{"compound": "PuZnPN", "space_group": "R-3m, rhombohedral", "method": "DFT-r2SCAN", "mean Bader basin volume (Pu) [Å³]": 17.9, "mean Bader basin volume (Zn) [Å³]": 12.8, "mean Bader basin volume (P) [Å³]": 22.1, "mean Bader basin volume (N) [Å³]": 13.2}
{"compound": "LiHgPu2O8", "space_group": "Cmmm, orthorhombic", "method": "r²SCAN+U", "mean Bader basin volume (Li) [Å³]": 3.6, "mean Bader basin volume (Hg) [Å³]": 19.1, "mean Bader basin volume (Pu) [Å³]": 14.2, "mean Bader basin volume (O) [Å³]": 14.5}